Calculated properties

## Lu$_{2}$MgHfTe$_{6}$ in P$\bar{3}$1m, no. 162
r²SCAN+rVV10 results
rigidity modulus: 21 GPa
E-modulus: 53 GPa

## Ru4Zn2Si3 in P4/mmm
r²SCAN results
mean atomic volume: 12.8 Å^3/atom

## Na$_{2}$V$_{6}$C$_{11}$ in Fmmm, no. 69
a learned potential, on slabs that it relaxed and DFT didn't results
area-weighted surface energy of the Wulff shape (MLIP-relaxed slabs, no DFT relaxation): 0.46 J/m^2
area fraction of the dominant facet family in the Wulff shape (MLIP-relaxed slabs, no DFT relaxation): 84 %
equilibrium morphology flatness from MLFF-optimised slabs without DFT re-optimisation: 10.57
equilibrium morphology elongation (slabs optimised with an ML potential, not with DFT): 1.01
sphericity of the equilibrium crystal shape from slabs relaxed with a machine-learning potential rather than DFT: 0.43

## cobalt mononitride (CoN) in P4$_{2}$/mnm, no. 136, (310) slab
r²SCAN results
surface energy per unit area: 1.40 J/m^2